| Crystal | Symmetry | Theory | Remark | Enthalpy of formation [eV per atom] |
|---|---|---|---|---|
| V2MnPd8 | C2/m | SevenNet-l3i5 (machine-learned potential) | - | -0.24 |
| calcium palladium antimonide CaPd2Sb | Pnma | HSE06 hybrid DFT | doubtful: it includes the strain energy of another functional's geometry | -0.98 |
| La-Co-Ni compound La6Co2Ni | P-31m | DFT (PBEsol) | - | -0.08 |
| Ca-Zn-Al compound CaZn4Al2 | I4/mmm | r2SCAN+D3(BJ)-ATM | - | -0.15 |
| Zr-Ti-Sn compound ZrTi6Sn4 | R-3m | DFT-LDA | doubtful: it includes the strain energy of another functional's geometry | -0.45 |
| Ni-Pt-Ag-Cu compound NiPtAg4Cu10 | Pm | SevenNet-l3i5 (machine-learned potential) | - | 0.08 |
| FrICl2 | R-3m | rVV10 | doubtful: it includes the strain energy of another functional's geometry | -1.37 |
| strontium calcium titanium oxide SrCaTi2O6 | I-42m | MACE-MPA-0 (machine-learned potential) | - | -3.28 |
| Ir-Rh-Al compound IrRh2Al3 | P4/mmm | DFT (PBEsol) | - | -1.04 |
| K2RbTlCd2Si2S8 | P222 | HSE06 hybrid DFT | - | -0.94 |
| Ba-Sr-Au compound Ba4SrAu | P2_1/m | MACE-MPA-0 (machine-learned potential) | - | -0.22 |
| Mo3As2P | R32 | DFT (PBEsol) | - | -0.43 |
| MgYNi2Si2 | P-3m1 | DFT (PBEsol) | - | -0.68 |
| strontium indium gallium sulfide Sr2InGa3S8 | P222 | DFT (PBEsol) | - | -1.13 |
| Sn2GeSi | I2_12_12_1 | DFT (PBEsol) | - | 0.08 |
| lithium copper zirconium selenide LiCu3ZrSe4 | P-43m | DFT (PBEsol) | - | -0.70 |